With optB88-vdW, we obtain for CuGaHf4 (P4/mcc) a DOS within ~0.4 eV of EF of 1.094 states/eV per atom.
With r2SCAN+rVV10, we obtain for a neutral Al-on-Mn antisite (Al_Mn) in AlMnPd6 (P4/mmm) (32 atoms/cell) a DOS within ~0.4 eV of EF of 0.745 states/eV per atom, a spin polarization near the Fermi level of -0.93 %, a total spin magnetic moment of the cell of 13.76 Bohr magnetons and a max. atomic spin moment ms of 4.236 Bohr magnetons.
Calculations on Y8CN3 (R-3m) with MS2 yield a DOS within ~0.4 eV of EF of 0.639 states/eV per atom.
Calculations on substitutional Ni on the Pt site (Ni_Pt) in IrMgPtTi (I-4m2) (1 out of 8) with HSE yield a DOS within ~0.4 eV of EF of 0.228 states/eV per atom.
Calculations on NiAs-type NbS with rev-vdW-DF2 yield a DOS within ~0.4 eV of EF of 0.628 states/eV per atom.
Calculations on substitutional Pt on the Ir site (Pt_Ir) in GaIr3La2 (R-3m) (1 out of 12) with HSEsol yield a DOS within ~0.4 eV of EF of 0.406 states/eV per atom.
With r²SCAN, we obtain for substitutional Nb on the Zr site (Nb_Zr) in Fe3MoZr2 (R-3m) (1 out of 12) a DOS within ~0.4 eV of EF of 0.720 states/eV per atom, a spin polarization near the Fermi level of 0.83 %, a total spin magnetic moment of the cell of 0.398 Bohr magnetons and a max. atomic spin moment ms of 2.532 Bohr magnetons.
With r2SCAN+rVV10, we obtain for Ni substituting for Au (site 3 of 3) in Pd2Au5Zn (Pbam) (1 in 20) a DOS within ~0.4 eV of EF of 0.357 states/eV per atom.
With r2SCAN+SOC, we obtain for substitutional Bi on the Sn site (Bi_Sn) (site 4 of 5) in Ge2Si7Sn7 (P2) (1 out of 14) a DOS within ~0.4 eV of EF of 0.178 states/eV per atom.
Calculations on substitutional O on the N site (O_N) (site 3 of 5) in CHf3N5Zr3 (Pmm2) (1 out of 10) with r2SCAN+rVV10 yield a DOS within ~0.4 eV of EF of 0.276 states/eV per atom.
With HSE, we obtain for substitutional Ag on the Ti site (Ag_Ti) in CuTiZr (P4/nmm) (1 out of 8) a DOS within ~0.4 eV of EF of 0.620 states/eV per atom.
With GGA-PBEsol, we obtain for substitutional S on the N site (S_N) (next to 3 Mo and 2 Zr) in MoN2Zr (P-6m2) (1 out of 16) a DOS within ~0.4 eV of EF of 0.470 states/eV per atom.
With GGA-PBEsol, we obtain for substitutional Zn on the Au site (Zn_Au) (12-fold site) in Au7Cu2 (P-62m) (1 out of 21) (remark: doubtful) a DOS within ~0.4 eV of EF of 0.307 states/eV per atom.
Calculations on substitutional Ag on the W site (Ag_W) in D019 Ir3W (1 out of 6) with GGA-PBEsol yield a DOS within ~0.4 eV of EF of 0.574 states/eV per atom.
Calculations on substitutional Sc on the Ti site (Sc_Ti) (site 1 of 3) in Sn2Ti5 (C2/m) (1 out of 20) with r²SCAN yield a DOS within ~0.4 eV of EF of 0.989 states/eV per atom.
With r2SCAN+SOC, we obtain for Ag3Cu (P4/nmm) a DOS within ~0.4 eV of EF of 0.282 states/eV per atom.
With r²SCAN, we obtain for a neutral Ca vacancy (V_Ca) in Ca2Ni4P3Zn (P-4m2) (30 atoms/cell) a DOS within ~0.4 eV of EF of 0.511 states/eV per atom.
With MS0, we obtain for Ca2Pd3Si (R-3m) a DOS within ~0.4 eV of EF of 0.344 states/eV per atom.
Calculations on Re2Te12Zr13 (Cm) (dopants far apart) with TM yield a DOS within ~0.4 eV of EF of 0.595 states/eV per atom.
Calculations on substitutional Bi on the Ge site (Bi_Ge) (site 1 of 2) in Ge5TeY8 (I-4) (1 out of 10) with TM yield a DOS within ~0.4 eV of EF of 0.726 states/eV per atom.
With BEEF-vdW, we obtain for La3Zn8In3 (C2/m) a DOS within ~0.4 eV of EF of 0.561 states/eV per atom.
Calculations on As3B2In2Sb (Cm) with WC yield a DOS within ~0.4 eV of EF of 0.163 states/eV per atom.
With r2SCAN+rVV10, we obtain for a neutral Co vacancy (V_Co) (14-fold site) in Al2Co3Ir2Ti (P-4m2) (32 atoms/cell) a DOS within ~0.4 eV of EF of 0.428 states/eV per atom, a spin polarization near the Fermi level of -17.42 %, a total spin magnetic moment of the cell of 16.98 Bohr magnetons and a max. atomic spin moment ms of 2.229 Bohr magnetons.
Calculations on Co7Ir5 (Pmm2) with r2SCAN+rVV10 yield a DOS within ~0.4 eV of EF of 0.883 states/eV per atom, a spin polarization near the Fermi level of -35.53 % and a max. atomic spin moment ms of 2.067 Bohr magnetons.